Calculated properties

| Formula | Space group | System | Functional | Remark | Surface energy [J/m²] |
|---|---|---|---|---|---|
| GaZnNb | #129 | (001) surface plane, 13.6 Å thick film | r2SCAN | - | 2.10 |
| TaHfC2 | #129 | (001) surface plane, 9.0 Å thick film | PBEsol | - | 1.92 |
| Ag9Cu | P4/mmm | (110) surface, 8.1 Å film | r2SCAN | - | 1.05 |
| SnAuAs | #156 | (11-20) surface plane, 9.8 Å thick film | HSE06 | doubtful: it includes the strain energy of another functional's geometry | 0.58 |